Calculated properties

crystal  symmetry  system  theory  remark  result
MnFe3Si4  R3  (10-11) surface, ending in FeSi over Si  r2SCAN  -  work function 4.53 eV
CuSc0.767In0.233O2  R-3m  randomly mixed alloy  r2SCAN  -  formation energy -2.29 eV per atom
DyPS4  I4_1/acd  vacant S site (VS), 32g site at (0.09, 0.11, 0.0)  DD-RSH-CAM  further charges may be stable; 4f levels left out  transition level above valence band (+2/+1) 1.04 eV; transition level below conduction band (+2/+1) 2.67 eV; transition level above valence band (+1/0) 1.37 eV; transition level below conduction band (+1/0) 2.34 eV
Nb4GaS8(100) surface  F-43m  terminated by 4 S, with 2 Nb beneath  r2SCAN  -  work function 5.01 eV
austenite (elemental iron)  -  (111) face, Fe-terminated, with Fe beneath  r2SCAN  -  outer atoms move out from slab middle (Fe) -0.03 Å
Ag1 In5 Se8  P-42m  Tb-for-Ag substitution  HSE06  further charges may be stable; 4f levels left out  transition level above valence band (+2/+1) 1.12 eV; transition level below conduction band (+2/+1) 0.06 eV; transition level above valence band (+1/0) 1.17 eV; transition level below conduction band (+1/0) 0.02 eV
GaYBa2Te5(100) surface  Cmc2_1  GaYBa2Te5-terminated, with GaYBa2Te5 beneath, from the bulk band edges  r2SCAN+rVV10  -  electron affinity 4.06 eV
platinous sulfide(001) surface  P4_2/m  terminated by half a plane of Pt, with 2 S beneath, from the bulk band edges  HSE06  -  electron affinity 5.33 eV
keutschite (Cu2AgAsS4)  -  (110) face, AgAsS2-terminated, with S beneath, from the bulk band edges  r2SCAN  -  electron affinity 5.30 eV
Li3NbO4  P2/c  (011) surface, ending in Li2O over O  r2SCAN  -  surface energy 0.81 J/m²
Ca3AsCl3  Pm-3m  Ca interstitial (Ca_i), under the most favorable growth conditions for the defect  r2SCAN+rVV10 with HSE06 band edges  further charges may be stable  formation energy with Fermi level at valence band top (charge +2) -3.47 eV
terbium orthotantalate  C2/c  O-site N (NO), frac. coords [0.24, 0.47, 0.21], Wyckoff symbol 8f  r2SCAN with HSE06 band edges  -  emission width at 300 K (electron capture at charge 0) 0.67 eV